Simulation summary

crystal & case & theory & shortest bond from adsorbate Zr to surface Pd [angstrom] & shortest bond from adsorbate N to surface Pd [angstrom] & largest Δd(Zr-N) on adsorption [angstrom] & largest Δd(C-N) on adsorption [angstrom] & largest C-C bond length change upon adsorption [angstrom] \\
\hline
Zr(NEtMe)4 adsorbed on bare Pd(111) & coverage 0.61 per nm², intact & r²SCAN+rVV10 & 2.79 & 2.18 & 0.135 & 0.029 & -0.013 \\